First-principles data

formula & case & theory & remark & nuclear quadrupole coupling constant C_Q of ⁶⁷Zn [MHz] \\
\hline
amorphous InGaZnO4 & Zn atom (bonded to 5 O; 3.68 Å from the defect) at an O vacancy (charge +2; the missing O was bonded to 2 In and 2 Ga; nearest metals Ga at 2.2 Å, In at 2.3 Å, Ga at 2.3 Å, In at 2.7 Å and Zn at 3.0 Å) & LAK on r²SCAN geometries & such values missed their lab check; a learned potential made the glass; includes a lasting rearrangement of the glass & 21.8 \\